{"compound": "Sc-Co-Pd compound Sc₆Co₂Pd", "space_group": "Immm", "method": "r2SCAN meta-GGA", "average Bader volume per Sc atom [Å3]": 14.6, "average Bader volume per Co atom [Å3]": 24.5, "average Bader volume per Pd atom [Å3]": 35.2}
{"compound": "YCu2AlGe", "space_group": "I4mm", "method": "r2SCAN meta-GGA", "average Bader volume per Y atom [Å3]": 15.9, "average Bader volume per Cu atom [Å3]": 17.7, "average Bader volume per Al atom [Å3]": 10.6, "average Bader volume per Ge atom [Å3]": 22.6}